Calculated properties

Compound; Symmetry; Case; Method; Real part of the refractive index at 1000 nm (provided the direct gap exceeds the photon energy); Double refraction at 1000 nm (if that is longer than the direct-gap wavelength)
WN2; P6422; gap: own, wavelength: 1000, thickness: 500; r2SCAN with independent particles and r2SCANh's gap, at 1000 nm; 3.02; 0.164